Simulation summary

BaBiSbO$_{4}$ (#12) | MS0 | hole mass (harmonic mean over directions) 1.334 m_e
Fe$_{7}$Co(100) surface (#139), 4.0 Å film | PBEsol+SOC | density of states within about 0.2 eV of the Fermi level 1.107 states/eV per atom | largest spin moment on one atom 2.712 μB | largest orbital moment on one atom, in size 0.074 μB
mercuric iodide (#141), sheet, 1 layer | rVV10 | ionization potential 6.44 eV
Cu$_{2}$CdGeS$_{2}$Se$_{2}$ (#5), Zn substitutional on Cd, 1 in 4 | DFT-r2SCAN | lattice constant a 12.11 Å | lattice constant b 5.574 Å | lattice constant c 5.587 Å | mean distance from the doped site to its 4 nearest neighbours 2.453 Å | change in volume per atom -1.489 %
WSTe (#6) | DFT-r2SCAN | calculated band gap 0.88 eV
MgY$_{2}$Cu$_{2}$(100) surface (#127), 11.4 Å film | DFT-r2SCAN | work function 3.17 eV
LaNiN (P42/mmc), Cl substituting for N, 1 in 8 | DFT-r2SCAN (remark: doubtful) | substitution energy 1.36 eV
La$_{2}$RhBi$_{4}$ (#115), neutral La self-interstitial, 28-atom cell | DFT-r2SCAN | largest shift of a host atom 2.713 Å
HfTeSe$_{4}$ (#12), sheet, 2 layers | optB88-vdW | hole mass (harmonic mean over directions) 0.192 m_e
Ca$_{3}$Ga$_{2}$Ge$_{4}$ (#12), As substitutional on Ge (next to 1 Ga and 2 Ge), 1 in 12 | rev-vdW-DF2 (remark: doubtful: it includes the strain energy of another functional's geometry) | substitution energy -0.17 eV
L12 MnPd$_{3}$(111) surface, 4.4 Å film | DFT-r2SCAN | work function 4.92 eV
Co$_{6}$CuPd (#25) | DFT-r2SCAN | volume 11.4 Å³/atom